DFT results

amorphous In-Zn oxide (In:Zn = 1:5), Zn atom (bonded to 4 O; 3.47 Å from the defect) at an O vacancy holding one H (charge +1; as H on metal; the missing O was bonded to 1 In and 3 Zn; nearest metals Zn at 2.1 Å, Zn at 2.2 Å, Zn at 2.4 Å, In at 2.4 Å and Zn at 3.1 Å) by LAK on r²SCAN geometries (remark: such values missed their lab check; a learned potential made the glass) → quadrupole coupling C_Q of ⁶⁷Zn -14.4 MHz
Ga-Zn-O in the amorphous phase (Ga:Zn at. ratio 1:5), Zn atom (bonded to 4 O; 3.96 Å from the defect) at an O vacancy holding two H (charge +2; as one H on metal and a hydroxyl; the missing O was bonded to 1 Ga and 3 Zn; nearest metals Ga at 1.8 Å, Zn at 1.9 Å, Zn at 2.5 Å, Ga at 3.2 Å and Zn at 3.2 Å) by HSE06 on r²SCAN geometries (remark: such values missed their lab check; a learned potential made the glass) → quadrupole coupling C_Q of ⁶⁷Zn 22.3 MHz
Ga-Zn-O in the amorphous phase (Ga:Zn at. ratio 1:2), Zn atom (bonded to 4 O at 1.93 to 2.08 Å), quenched, defect-free, sample ID 5 by LAK on r²SCAN geometries (remark: such values missed their lab check; a learned potential made the glass) → quadrupole coupling C_Q of ⁶⁷Zn 26.0 MHz
Ga-Zn-O in the amorphous phase (Ga:Zn at. ratio 1:1), Zn atom (bonded to 4 O; 2.65 Å from the defect) at interstitial H (charge -1; as H on metal; nearest metals Zn at 1.7 Å, Ga at 1.8 Å, Zn at 2.6 Å, Ga at 2.7 Å and Zn at 2.7 Å) by HSE06 on r²SCAN geometries (remark: such values missed their lab check; a learned potential made the glass; usually not the lowest form at this charge) → quadrupole coupling C_Q of ⁶⁷Zn 14.7 MHz
amorphous InGaZnO4 (cooled at 270 K/ps), Zn atom (bonded to 4 O; 2.74 Å from the defect) at interstitial H (charge +1; as a hydroxyl; nearest metals Zn at 2.3 Å, Zn at 2.6 Å, In at 2.7 Å, Ga at 2.7 Å and Zn at 2.7 Å) by r²SCAN (remark: such values missed their lab check; a learned potential made the glass) → quadrupole coupling C_Q of ⁶⁷Zn 23.5 MHz, field-gradient asymmetry η 0.17
amorphous In-Zn oxide (In:Zn = 1:3), Zn atom (bonded to 4 O; 3.37 Å from the defect) at an O vacancy holding one H (charge -1; as H on metal; the missing O was bonded to 2 In and 2 Zn; nearest metals Zn at 2.1 Å, In at 2.2 Å, In at 2.3 Å, Zn at 2.8 Å and Zn at 3.0 Å) by HSE06 on r²SCAN geometries (remark: such values missed their lab check; a learned potential made the glass; it may ionize in a larger cell; metals trap two of the electrons, and in HSE06 such forms are almost never as stable as charge +1) → quadrupole coupling C_Q of ⁶⁷Zn 22.0 MHz
In-Zn-O in the amorphous phase (In:Zn at. ratio 1:2), Zn atom (bonded to 5 O; to 4 O without the defect; 2.63 Å from the defect) at an O vacancy holding two H (charge 0; as two H on metals; the missing O was bonded to 2 In and 2 Zn; nearest metals Zn at 1.9 Å, In at 2.4 Å, Zn at 2.6 Å, In at 2.8 Å and Zn at 3.0 Å) by HSE06 on r²SCAN geometries (remark: such values missed their lab check; a learned potential made the glass) → quadrupole coupling C_Q of ⁶⁷Zn -25.9 MHz
In-Zn-O in the amorphous phase (In:Zn at. ratio 2:1), Zn atom (bonded to 4 O; 2.49 Å from the defect) at interstitial H (charge -1; as a hydroxyl; nearest metals In at 2.5 Å, Zn at 2.5 Å, In at 2.6 Å, In at 2.7 Å and In at 3.0 Å) by LAK on r²SCAN geometries (remark: such values missed their lab check; a learned potential made the glass; it may ionize in a larger cell; metals trap two of the electrons, and in HSE06 such forms are almost never as stable as charge +1) → quadrupole coupling C_Q of ⁶⁷Zn 14.8 MHz
amorphous 1:3:6 indium-gallium-zinc oxide, Zn atom (bonded to 4 O; 3.68 Å from the defect) at interstitial H (charge -1; as a hydroxyl; nearest metals Zn at 2.6 Å, Zn at 2.6 Å, Zn at 2.6 Å, Ga at 2.6 Å and Zn at 2.8 Å) by LAK on r²SCAN geometries (remark: such values missed their lab check; a learned potential made the glass; it may ionize in a larger cell; metals trap two of the electrons, and in HSE06 such forms are almost never as stable as charge +1; includes a lasting rearrangement of the glass) → quadrupole coupling C_Q of ⁶⁷Zn 16.2 MHz
amorphous 2:1:3 indium-gallium-zinc oxide, Zn atom (bonded to 4 O at 1.89 to 2.02 Å), quenched, defect-free, sample ID 7 by r²SCAN with semicore states (remark: such values missed their lab check; a learned potential made the glass) → quadrupole coupling C_Q of ⁶⁷Zn 14.5 MHz